Computed values

Crystal  Case  Theory  Work function [eV]
YZnGa3  (100) surface slab, about 8 Å thick, with Al for the outermost Ga  PBEsol  4.3